{"compound": "α-cristobalite SiO₂(101) surface with a single-silanol density of 4.9 nm⁻²", "system": "reaction O-Sn(NMe2)3* + NH3 → O-Sn(NH2)(NMe2)2* + HNMe2 (co-reactant's ligand exchange; following O-H* + Sn(NMe2)4 → O-Sn(NMe2)3* + HNMe2; the grafted Sn is bonded to one O of the surface), slab model with a 1.63 nm² lateral cell", "method": "ωB97M-V//r2SCAN+rVV10 with a CCSD(T) cluster correction", "remark": "not checked against measurements", "reactant adsorption energy (negative if bound) [eV]": -0.68, "ΔE_rxn from the separated reactants to the separated products [eV]": 0.05, "energy change from separated reactants to products still adsorbed on the surface [eV]": -0.82, "energy needed to release the adsorbed product into the gas phase [eV]": 0.87}
{"compound": "Si(111) terminated with one H per outermost Si atom", "system": "etch step H2O2(g) → H2O (near the surface, with no covalent bond to it) + O (on its neighbour Si and the site's own Si), with the surface's Si-Si (the named bond) parted (the first reaction of H2O2 near the Si-Si back bond of (*Si)2Si(OH)2; once the site has reacted with 1 H2O), periodic surface cell, 1.15 nm² in area", "method": "rev-vdW-DF2//r2SCAN+rVV10", "remark": "not checked against measurements", "reactant adsorption energy before reaction (negative means binding) [eV]": -0.50, "reaction energy from the separated reactants to the product [eV]": -5.20}